Simulation summary

PBEsol on HSE06 geometries gives oxygen-site carbon in corundum (alumina) (charge +3, spin 1/2, about C1 symmetry, nucleus: Al with 5 O at 1.76 to 2.07 Å and 1 C at 2.16 Å, 2.16 Å from the atom with the most spin) (remark: the isotropic part lacks core polarization) an isotropic ²⁷Al HFCC of 38.6 MHz and a ²⁷Al anisotropic hyperfine constant b (A∥ = a + 2b) of 4.95 MHz.

PBE0-D3(BJ) gives the gas-phase reaction Mo(NtBu)2Cl2 → Mo(NtBu)2Cl + Cl a bond dissociation enthalpy at 298 K of 409.8 kJ/mol and an entropy of reaction, ΔS_rxn (T = 298 K, P = 1 bar) of 151 J/(mol K).